DFT results

PtPdGe2 in Pmn2_1, no. 31, (1 0 0) surface, 3.7 Å thick | GGA-PBEsol | WF: 4.93 eV
WMoS2Se2 in Cm, no. 8, 2D slab, 2 ML | TPSS | hole eff. mass (directional harmonic avg.): 1.092 mₑ